First-principles data

A C vacancy with 3 N in place of 3 Si beside it (charge +2; spin moment 1 μB; 3.7 Å into the 4H-SiC from the interface at the Si face (0001) of 4H-SiC; nearest its centre are C at 1.7 Å, Si at 2.1 Å and N at 2.4 Å) in a stack of SiO2 on the polar faces of 4H-SiC was studied in PBEsol on HSE06 geometries (remark: atoms' shifts narrowly missed their lab check; one small model of the interface; includes a wider rearrangement of the stack; atoms move off their sites), where its initial-state C 1s binding-energy shift caused by the defect (one atom 1.7 Å from the defect's centre) equals 3.27 eV, its initial-state Si 2p binding-energy shift caused by the defect (one atom 2.1 Å from the defect's centre) equals 1.05 eV, its initial-state C 1s binding-energy shift caused by the defect (one atom 2.5 Å from the defect's centre, the lower in value of 2 sorts there) equals 1.70 eV, its initial-state C 1s binding-energy shift caused by the defect (one atom 2.5 Å from the defect's centre, the higher in value of 2 sorts there) equals 3.31 eV, its initial-state C 1s binding-energy shift caused by the defect (one atom 2.9 Å from the defect's centre) equals 2.07 eV and its initial-state C 1s binding-energy shift caused by the defect (one atom 3.0 Å from the defect's centre) equals 1.98 eV.